- MgMn2O8 (P-3m1): LDA electron effective mass m* 2.96 m_e
- Hf₂PtS₃Se₃ (Cm), 2D form, 2 layers: optB88-vdW (remark: doubtful) electron effective mass m* 0.35 m_e